At the BEEF-vdW level, RuTi₃(1 1 0) [No. 225] (6.6 Å film) shows an electron work function of 4.37 eV.

At the LDA level, Ni_Rh in RhRuBa₂Ge₂ [No. 115] (1 in 4) shows a near-Fermi-level density of states (DOS, window half-width ≈ 0.4 eV) of 0.626 states/eV per atom.